| Crystal | Space group | System | Functional | Reflectance at 633 nm [%] | Plasmonic quality −ε1/ε2 at 633 nm | Lightness L* | Redness a* | Yellowness b* | Chroma C* |
|---|---|---|---|---|---|---|---|---|---|
| tetragonal Cu₂LiP₂ | No. 139 | wavelength: 633, thickness: 10 | DFT (PBE) | 32 | 0.00 | 69 | -7 | -2 | 8 |